{"formula": "NaLaSe2", "sg": "R-3m", "xc": "r²SCAN+rVV10 shifted to the HSE06 gap", "onset of direct absorption at 1 per μm [eV]": 3.41, "calculated onset above band gap [eV]": 0.60, "onset of direct absorption at 10 per μm [eV]": 3.45, "direct absorption at 589 nm [per μm]": 0.00, "efficiency of an ideal solar cell 0.5 μm thick by direct absorption [%]": 1.3}
{"formula": "orthorhombic Sc2W3O12", "xc": "r²SCAN shifted to the HSE06 gap", "onset of direct absorption at 1 per μm [eV]": 5.89, "calculated onset above band gap [eV]": 0.12, "onset of direct absorption at 10 per μm [eV]": 6.10, "direct absorption at 589 nm [per μm]": 0.00, "efficiency of an ideal solar cell 0.5 μm thick by direct absorption [%]": 0.0}
{"formula": "LiAsBr4", "sg": "C2/c", "xc": "r²SCAN+rVV10 shifted to the HSE06 gap", "onset of direct absorption at 1 per μm [eV]": 3.41, "calculated onset above band gap [eV]": 0.09, "onset of direct absorption at 10 per μm [eV]": 3.55, "direct absorption at 589 nm [per μm]": 0.00, "efficiency of an ideal solar cell 0.5 μm thick by direct absorption [%]": 1.6}
{"formula": "Rb2NaBiBr6", "sg": "P21/c", "xc": "r²SCAN+rVV10 shifted to the HSE06 gap", "onset of direct absorption at 1 per μm [eV]": 4.26, "calculated onset above band gap [eV]": 0.16, "onset of direct absorption at 10 per μm [eV]": 4.36, "direct absorption at 589 nm [per μm]": 0.00, "efficiency of an ideal solar cell 0.5 μm thick by direct absorption [%]": 0.0}
{"formula": "RbSc(SeO4)2", "sg": "P-3", "xc": "r²SCAN shifted to the HSE06 gap", "onset of direct absorption at 1 per μm [eV]": 6.35, "calculated onset above band gap [eV]": 0.08, "onset of direct absorption at 10 per μm [eV]": 6.64, "direct absorption at 589 nm [per μm]": 0.00, "efficiency of an ideal solar cell 0.5 μm thick by direct absorption [%]": 0.0}
{"formula": "C14H18MgO6", "sg": "P2_1/c", "xc": "r²SCAN+rVV10 shifted to the HSE06 gap", "onset of direct absorption at 1 per μm [eV]": 4.33, "calculated onset above band gap [eV]": 0.01, "onset of direct absorption at 10 per μm [eV]": 4.36, "direct absorption at 589 nm [per μm]": 0.00, "efficiency of an ideal solar cell 0.5 μm thick by direct absorption [%]": 0.0}
{"formula": "MnCrF5", "sg": "C2/c", "xc": "r²SCAN+U shifted to the HSE06 gap", "onset of direct absorption at 1 per μm [eV]": 4.00, "calculated onset above band gap [eV]": 0.26, "onset of direct absorption at 10 per μm [eV]": 4.86, "direct absorption at 589 nm [per μm]": 0.00, "efficiency of an ideal solar cell 0.5 μm thick by direct absorption [%]": 0.1}
{"formula": "LaPmO2Cl2", "sg": "P4mm", "xc": "r²SCAN shifted to the HSE06 gap", "remark": "4f levels left out", "onset of direct absorption at 1 per μm [eV]": 6.72, "calculated onset above band gap [eV]": 0.87, "onset of direct absorption at 10 per μm [eV]": 6.83, "direct absorption at 589 nm [per μm]": 0.00, "efficiency of an ideal solar cell 0.5 μm thick by direct absorption [%]": 0.0}
{"formula": "TlLaSiSe4", "sg": "P2_1", "xc": "r²SCAN+rVV10 shifted to the HSE06 gap", "onset of direct absorption at 1 per μm [eV]": 3.06, "calculated onset above band gap [eV]": 0.30, "onset of direct absorption at 10 per μm [eV]": 3.56, "direct absorption at 589 nm [per μm]": 0.00, "efficiency of an ideal solar cell 0.5 μm thick by direct absorption [%]": 3.9}
{"formula": "VHCl4", "sg": "C2/c", "xc": "r²SCAN+U+rVV10 shifted to the HSE06 gap", "onset of direct absorption at 1 per μm [eV]": 2.79, "calculated onset above band gap [eV]": 0.00, "onset of direct absorption at 10 per μm [eV]": 4.06, "direct absorption at 589 nm [per μm]": 0.00, "efficiency of an ideal solar cell 0.5 μm thick by direct absorption [%]": 5.7}
{"formula": "LuInO3", "sg": "Pnma", "xc": "r²SCAN shifted to the HSE06 gap", "onset of direct absorption at 1 per μm [eV]": 4.56, "calculated onset above band gap [eV]": 0.45, "onset of direct absorption at 10 per μm [eV]": 5.32, "direct absorption at 589 nm [per μm]": 0.00, "efficiency of an ideal solar cell 0.5 μm thick by direct absorption [%]": 0.0}
{"formula": "TlGeF3", "sg": "P21/m", "xc": "r²SCAN+rVV10 shifted to the HSE06 gap", "onset of direct absorption at 1 per μm [eV]": 4.39, "calculated onset above band gap [eV]": 0.37, "onset of direct absorption at 10 per μm [eV]": 4.41, "direct absorption at 589 nm [per μm]": 0.00, "efficiency of an ideal solar cell 0.5 μm thick by direct absorption [%]": 0.0}
{"formula": "RaNb2O6", "sg": "P2_1/c", "xc": "r²SCAN shifted to the HSE06 gap", "onset of direct absorption at 1 per μm [eV]": 4.80, "calculated onset above band gap [eV]": 0.70, "onset of direct absorption at 10 per μm [eV]": 5.03, "direct absorption at 589 nm [per μm]": 0.00, "efficiency of an ideal solar cell 0.5 μm thick by direct absorption [%]": 0.0}
{"formula": "CuNi2Ti3(PO4)6", "sg": "P1", "xc": "r²SCAN+U shifted to the HSE06 gap", "onset of direct absorption at 1 per μm [eV]": 4.22, "calculated onset above band gap [eV]": 0.80, "onset of direct absorption at 10 per μm [eV]": 5.51, "direct absorption at 589 nm [per μm]": 0.00, "efficiency of an ideal solar cell 0.5 μm thick by direct absorption [%]": 0.1}
{"formula": "MgSO4·H2O", "sg": "C2/c", "xc": "r²SCAN shifted to the HSE06 gap", "onset of direct absorption at 1 per μm [eV]": 8.97, "calculated onset above band gap [eV]": 1.30, "onset of direct absorption at 10 per μm [eV]": 9.70, "direct absorption at 589 nm [per μm]": 0.00, "efficiency of an ideal solar cell 0.5 μm thick by direct absorption [%]": 0.0}
{"formula": "PbSO4", "sg": "Pnma", "xc": "r²SCAN shifted to the HSE06 gap", "onset of direct absorption at 1 per μm [eV]": 5.90, "calculated onset above band gap [eV]": 0.09, "onset of direct absorption at 10 per μm [eV]": 6.16, "direct absorption at 589 nm [per μm]": 0.00, "efficiency of an ideal solar cell 0.5 μm thick by direct absorption [%]": 0.0}
{"formula": "Cs2MnZrS4", "sg": "Fddd", "xc": "r²SCAN+rVV10 shifted to the HSE06 gap", "onset of direct absorption at 1 per μm [eV]": 3.34, "calculated onset above band gap [eV]": 0.53, "onset of direct absorption at 10 per μm [eV]": 4.37, "direct absorption at 589 nm [per μm]": 0.00, "efficiency of an ideal solar cell 0.5 μm thick by direct absorption [%]": 0.9}
{"formula": "C4H12B10O4", "sg": "P-1", "xc": "r²SCAN+rVV10 shifted to the HSE06 gap", "onset of direct absorption at 1 per μm [eV]": 6.56, "calculated onset above band gap [eV]": 0.40, "onset of direct absorption at 10 per μm [eV]": 7.00, "direct absorption at 589 nm [per μm]": 0.00, "efficiency of an ideal solar cell 0.5 μm thick by direct absorption [%]": 0.0}
{"formula": "Cs2Hg3S4", "sg": "Ibam", "xc": "r²SCAN+rVV10 shifted to the HSE06 gap", "onset of direct absorption at 1 per μm [eV]": 3.05, "calculated onset above band gap [eV]": 0.15, "onset of direct absorption at 10 per μm [eV]": 3.70, "direct absorption at 589 nm [per μm]": 0.00, "efficiency of an ideal solar cell 0.5 μm thick by direct absorption [%]": 4.3}
{"formula": "NaSi2O4(OH)·H2O", "sg": "Fdd2", "xc": "r²SCAN shifted to the HSE06 gap", "onset of direct absorption at 1 per μm [eV]": 7.20, "calculated onset above band gap [eV]": 0.22, "onset of direct absorption at 10 per μm [eV]": 8.73, "direct absorption at 589 nm [per μm]": 0.00, "efficiency of an ideal solar cell 0.5 μm thick by direct absorption [%]": 0.0}
{"formula": "Sr3In2(SeO3)6", "sg": "R-3c", "xc": "r²SCAN shifted to the HSE06 gap", "onset of direct absorption at 1 per μm [eV]": 5.39, "calculated onset above band gap [eV]": 0.07, "onset of direct absorption at 10 per μm [eV]": 6.13, "direct absorption at 589 nm [per μm]": 0.00, "efficiency of an ideal solar cell 0.5 μm thick by direct absorption [%]": 0.0}
{"formula": "PrGdV2O8", "sg": "I-4m2", "xc": "r²SCAN shifted to the HSE06 gap", "remark": "4f levels left out", "onset of direct absorption at 1 per μm [eV]": 4.79, "calculated onset above band gap [eV]": 0.30, "onset of direct absorption at 10 per μm [eV]": 5.21, "direct absorption at 589 nm [per μm]": 0.00, "efficiency of an ideal solar cell 0.5 μm thick by direct absorption [%]": 0.0}
{"formula": "NaTlZrCl6", "sg": "P-31c", "xc": "r²SCAN+rVV10 shifted to the HSE06 gap", "onset of direct absorption at 1 per μm [eV]": 4.07, "calculated onset above band gap [eV]": 0.32, "onset of direct absorption at 10 per μm [eV]": 4.23, "direct absorption at 589 nm [per μm]": 0.00, "efficiency of an ideal solar cell 0.5 μm thick by direct absorption [%]": 0.0}
{"formula": "AgTeO3", "sg": "P2_1/c", "xc": "r²SCAN shifted to the HSE06 gap", "onset of direct absorption at 1 per μm [eV]": 3.39, "calculated onset above band gap [eV]": 0.05, "onset of direct absorption at 10 per μm [eV]": 3.51, "direct absorption at 589 nm [per μm]": 0.00, "efficiency of an ideal solar cell 0.5 μm thick by direct absorption [%]": 1.7}